1. La2PtAlSn2 (Imm2), +0.8% biaxial strain in the (001) plane: rev-vdW-DF2 density of electronic states g(E) within roughly 0.2 eV on either side of the Fermi level 0.676 states/eV per atom, energy difference ΔE with respect to the unstrained lattice 1.174 meV/atom, avg. in-plane stress (+ = tension) 0.837 GPa
2. Cd3ZnO4 (Imm2): DFT-PBE (remark: doubtful) density of electronic states g(E) within roughly 0.2 eV on either side of the Fermi level 0.021 states/eV per atom
3. trigonal CNNbTa (P3m1): DFT (r2SCAN) density of electronic states g(E) within roughly 0.2 eV on either side of the Fermi level 0.554 states/eV per atom, Fermi-surface average of vF 3.538 10⁵ m/s
4. monoclinic IrNiPt2Si4 (Pm), under biaxial strain of -3% in the (100) plane: DFT (r2SCAN) density of electronic states g(E) within roughly 0.2 eV on either side of the Fermi level 0.223 states/eV per atom
5. MnPt2Co (P3m1): DFT-PBE (remark: not the ground state) density of electronic states g(E) within roughly 0.2 eV on either side of the Fermi level 0.959 states/eV per atom, Fermi-surface average of vF 3.150 10⁵ m/s, spin polarization near the Fermi level 2.27 %, maximum atom-resolved spin moment 3.308 μ_B
6. monoclinic RhRu (C2), under biaxial strain of -1% in the (010) plane: DFT (LDA) density of electronic states g(E) within roughly 0.2 eV on either side of the Fermi level 0.929 states/eV per atom
7. tetragonal NbO6Pb2Zr (P4/mmm), -2.4% uniaxial deformation along [100]: DFT-PBEsol density of electronic states g(E) within roughly 0.2 eV on either side of the Fermi level 0.381 states/eV per atom, energy difference ΔE with respect to the unstrained lattice 2.061 meV/atom, uniaxial normal stress (compression negative) -2.312 GPa
8. tetragonal Ge5Sn (I-4m2): MS2 density of electronic states g(E) within roughly 0.2 eV on either side of the Fermi level 0.016 states/eV per atom
9. tetragonal CuPtZr2 (P4/mmm): revPBE density of electronic states g(E) within roughly 0.2 eV on either side of the Fermi level 0.905 states/eV per atom, Fermi-surface average of vF 3.727 10⁵ m/s
10. rock-salt ScN (Fm-3m): AM05 density of electronic states g(E) within roughly 0.2 eV on either side of the Fermi level 0.031 states/eV per atom, polycrystalline shear modulus in the Voigt-Reuss-Hill approximation 165.3 GPa, modulus of elasticity (Hill average) 393.5 GPa, elastic stiffness constant C11 424.3 GPa, elastic stiffness constant C12 105.5 GPa, elastic stiffness constant C44 169.3 GPa
11. cubic Ba2NbO6Ru (Fm-3m): DFT (LDA) density of electronic states g(E) within roughly 0.2 eV on either side of the Fermi level 0.390 states/eV per atom, spin polarization near the Fermi level -60.68 %, maximum atom-resolved spin moment 0.745 μ_B
12. trigonal Ga2NP (P3m1): WC density of electronic states g(E) within roughly 0.2 eV on either side of the Fermi level 0.083 states/eV per atom
13. rhombohedral CdLi6Zn (R-3m), under biaxial strain of -1.2% in the (0001) plane: TPSS density of electronic states g(E) within roughly 0.2 eV on either side of the Fermi level 0.448 states/eV per atom, energy difference ΔE with respect to the unstrained lattice 1.355 meV/atom, avg. in-plane stress (+ = tension) -0.649 GPa
14. orthorhombic S5TaV (Pmm2), +1.5% shear deformation between [100] and [010]: r2SCAN+D3(BJ)-ATM density of electronic states g(E) within roughly 0.2 eV on either side of the Fermi level 0.220 states/eV per atom
15. rhombohedral Nb4P5Ta (R-3m): DFT-PBE density of electronic states g(E) within roughly 0.2 eV on either side of the Fermi level 0.705 states/eV per atom
16. orthorhombic AuInO (Cmme), 9 GPa: DFT-PBEsol density of electronic states g(E) within roughly 0.2 eV on either side of the Fermi level 0.125 states/eV per atom
17. tetragonal CNNb2 (P4/mmm), +1.5% uniaxial deformation along [100]: DFT-PBE density of electronic states g(E) within roughly 0.2 eV on either side of the Fermi level 0.458 states/eV per atom, Fermi-surface average of vF 7.575 10⁵ m/s, energy difference ΔE with respect to the unstrained lattice 3.212 meV/atom, uniaxial normal stress (compression negative) 6.197 GPa
18. rock-salt TiN (Fm-3m): DFT (LDA) density of electronic states g(E) within roughly 0.2 eV on either side of the Fermi level 0.422 states/eV per atom, Fermi-surface average of vF 7.061 10⁵ m/s
19. Cr3AlB4 (Pmmm), -1.5% uniaxial strain along [010]: DFT-PBE density of electronic states g(E) within roughly 0.2 eV on either side of the Fermi level 0.465 states/eV per atom
20. trigonal N2TiW (P3m1): DFT (LDA) density of electronic states g(E) within roughly 0.2 eV on either side of the Fermi level 0.243 states/eV per atom, Fermi-surface average of vF 2.498 10⁵ m/s
21. monoclinic GeNi4Si3 (Pm), under biaxial strain of -3.6% in the (010) plane: DFT (r2SCAN) density of electronic states g(E) within roughly 0.2 eV on either side of the Fermi level 0.245 states/eV per atom, avg. in-plane stress (+ = tension) -6.720 GPa
22. rhombohedral Mo4W3 (R3m), +1.5% uniaxial deformation along [0001]: DFT-PBE density of electronic states g(E) within roughly 0.2 eV on either side of the Fermi level 0.526 states/eV per atom
23. rhombohedral CdSe2Zn (R-3m): DFT-PBE (remark: doubtful) density of electronic states g(E) within roughly 0.2 eV on either side of the Fermi level 0.224 states/eV per atom
24. orthorhombic CoNbRhRu (Pmmm), under biaxial strain of +4.5% in the (001) plane: PW91 density of electronic states g(E) within roughly 0.2 eV on either side of the Fermi level 1.025 states/eV per atom, Fermi-surface average of vF 3.555 10⁵ m/s